InGaZnO4 (amorphous, 6.9 surface OH per nm²), surface Ga atom (bonded to 4 O, and to O of the adsorbate; 2.4 Å below the adsorbate-free surface's top heavy atom) beside reacted hexafluoroacetylacetone (enol) (split into C5HF6O2 (on Ga) and H (on O)), adsorption density 0.86 nm⁻² by PBEsol ΔSCF on r2SCAN+rVV10 geometries (remark: its lab check passed, but had no case like this; one small patch, and a learned potential made the glass; the surface is metastable, as it has a lower form; its calibration, in a metal, may not carry over; other products may be lower) → core-level Ga 2p3/2 binding energy (from the vacuum level of the adsorbate-free surface, calibrated to one measured line) 1122.11 eV